Computed values

Calculations on Nb5MoC3N3 (P3m1) ((0001)-plane biaxial strain: -0.75%) with r2SCAN yield a cell parameter a of 2.990 angstrom, a cell length c of 16.57 angstrom, a crystal density of 8.264 g cm⁻³, an average nearest-neighbor distance ⟨d_NN⟩ of 2.179 angstrom, a minimum first-shell distance around Nb of 2.156 angstrom and a d_max from Nb to its first coordination shell of 2.307 angstrom.
With PBEsol, we obtain for Sb3InO4Se2 (Amm2) (under 4 GPa) a cell parameter a of 5.187 angstrom, a lattice parameter b of 5.189 angstrom, a cell length c of 11.72 angstrom, a crystal density of 7.390 g cm⁻³, an average nearest-neighbor distance ⟨d_NN⟩ of 2.328 angstrom and a minimum first-shell distance around O of 2.138 angstrom.